Calculated properties

monoclinic HfO₂, indium at the hafnium position neighboring barium at the hafnium position by DFT (r2SCAN) (remark: the host may rearrange around Ba_Hf–In_Hf(0); the host may rearrange around Ba_Hf(+1); a lower state of Ba_Hf(+1) may be missing) → binding energy (positive if they attract) (Ba_Hf(+1) + In_Hf(-1) → Ba_Hf–In_Hf(0)) 0.98 eV
monoclinic ordered Hf₀.₅Zr₀.₅O₂ (Pc), hydrogen interstitial neighboring a hafnium vacancy, an ordered alloy by DFT (r2SCAN) (remark: v_Hf can rearrange into a lower defect) → binding energy (positive if they attract) (v_Hf(-2) + H_i(+1) → v_Hf–H_i(-1)) 1.68 eV, binding energy (positive if they attract) (v_Hf(-4) + H_i(+1) → v_Hf–H_i(-3)) 2.24 eV
alpha-quartz SiO₂, sodium interstitial neighboring nitrogen at the oxygen position by PBE0 → binding energy (positive if they attract) (N_O(0) + Na_i(+1) → N_O–Na_i(+1)) 0.19 eV, binding energy (positive if they attract) (N_O(-1) + Na_i(+1) → N_O–Na_i(0)) 1.38 eV
4H-SiC (P63mc), B on C's site next to interstitial F by hybrid DFT (HSE06) → binding energy (positive if they attract) (Fermi level at mid-gap) 0.73 eV, binding energy (positive if they attract) (Fermi level at the conduction band's bottom) -0.51 eV, binding energy (positive if they attract) (between neutral defects) 3.27 eV
beta-Ga₂O₃, sulfur at the oxygen position neighboring carbon at the oxygen position by hybrid DFT (HSE06) → binding energy (positive if they attract) (C_O(0) + S_O(0) → C_O–S_O(0)) 1.29 eV
m-ZrO₂, titanium at the zirconium position neighboring nitrogen at the oxygen position by PBE0 (remark: N_O–Ti_Zr(+5) may not be converged) → binding energy (positive if they attract) (N_O(+5) + Ti_Zr(0) → N_O–Ti_Zr(+5)) 0.93 eV
sapphire (Al₂O₃), titanium at the aluminum position neighboring silicon at the aluminum position by PBE0 (remark: some electrons of Si_Al(-3) may be the host's own) → binding energy (positive if they attract) (Si_Al(-3) + Ti_Al(-1) → Si_Al–Ti_Al(-4)) -0.26 eV
monoclinic InGaZnO₄ (P2/m), nitrogen at the oxygen position neighboring aluminum at the gallium position, an ordered alloy by PBE0 (remark: the host may rearrange around N_O(+2)) → binding energy (positive if they attract) (Al_Ga(0) + N_O(+2) → Al_Ga–N_O(+2)) 0.35 eV
hafnon (HfSiO₄), silicon vacancy neighboring phosphorus at the silicon position by hybrid DFT (HSE06) (remark: P_Si–v_Si(-3) may not be converged; P_Si–v_Si can rearrange into a lower defect; v_Si(-4) may not be converged; v_Si can rearrange into a lower defect) → binding energy (positive if they attract) (P_Si(+1) + v_Si(-4) → P_Si–v_Si(-3)) 0.94 eV
α-GaN, fluorine interstitial neighboring germanium at the gallium position by hybrid DFT (HSE06) (remark: F_i can rearrange into a lower defect) → binding energy (positive if they attract) (Ge_Ga(+1) + F_i(+1) → Ge_Ga–F_i(+2)) -0.56 eV, binding energy (positive if they attract) (Ge_Ga(+1) + F_i(-1) → Ge_Ga–F_i(0)) 0.48 eV